First-principles data

DFT (LDA) gives LaLuO3 in its perovskite form ((111) film at 0% biaxial strain, space group Pnma, pseudocubic axes a ≤ b ≤ c) (remark: the same calculation in r2SCAN+rVV10 missed its lab check; r2SCAN+rVV10 missed a lab check of how strain shifts anatase's soft mode) a soft-mode frequency along a of 130 cm-1, a soft-mode frequency along b of 130 cm-1, a soft-mode frequency along c of 89 cm-1, a soft-mode share of the ionic permittivity along a of 0.21, a soft-mode share of the ionic permittivity along b of 0.21 and a soft-mode share of the ionic permittivity along c of 0.46.
r²SCAN+rVV10 gives BaZrO3 perovskite with 2 Ta on Zr sites and 1 barium vacancy per 8 f.u. (lowest arrangement found, stress-free, space group R-3m, pseudocubic axes a ≤ b ≤ c) (remark: this method missed its lab check) a soft-mode frequency along a of 121 cm-1, a soft-mode frequency along b of 121 cm-1, a soft-mode frequency along c of 121 cm-1, a soft-mode share of the ionic permittivity along a of 0.25, a soft-mode share of the ionic permittivity along b of 0.25 and a soft-mode share of the ionic permittivity along c of 0.25.